{"formula": "the reaction IrCp(CO)2(g) + 5/2 NH3(g) → Ir(s) + 5/2 C2H4(g) + 2 CO(g) + 5/4 H2(g) + 5/4 N2(g)", "xc": "CCSD(T) with measured sublimation enthalpies", "ΔH_rxn(298 K) [eV]": 2.10}